Calculated properties

r2SCAN+U predicts that FeF3 (P6/mmm) has a minimal coincident interface area (MCIA) with Ni(111) at 2% tolerance of 47 Å².